Within DFT (r2SCAN), Ti2PtGa2 (P4/mbm) is found to have a mean Bader atomic volume of titanium of 11.1 Å3, a mean Bader atomic volume of platinum of 24.2 Å3 and a mean Bader atomic volume of gallium of 16.1 Å3.